Computed values

[DFT-r2SCAN] YNi4Au in F-43m: avg. spin mag. moment per Ni (own + induced) = 0.34 μB
[DFT-r2SCAN] La2MgNbO6 in P2_1/c: avg. spin mag. moment per Nb (own + induced) = 1 μB
[r2SCAN+U] BaVF5 in P2_12_12_1: avg. spin mag. moment per V (own + induced) = 2 μB
[r2SCAN+U] CrO(PO4) in Cc: avg. spin mag. moment per Cr (own + induced) = 1 μB
[r2SCAN+rVV10] CrPS4 in P-1: avg. spin mag. moment per Cr (own + induced) = 3 μB
[r2SCAN+U] CrSnSbO6 in P42nm: avg. spin mag. moment per Cr (own + induced) = 3 μB
[DFT-r2SCAN] V3Cr2Fe in P4/mmm: avg. spin mag. moment per Cr (own + induced) = 1.76 μB, avg. spin mag. moment per Fe (own + induced) = 1.95 μB
[r2SCAN+U] Gd2Cu(SO4)2(TeO3)2 in P-1: avg. spin mag. moment per Gd (own + induced) = 7 μB, avg. spin mag. moment per Cu (own + induced) = 1 μB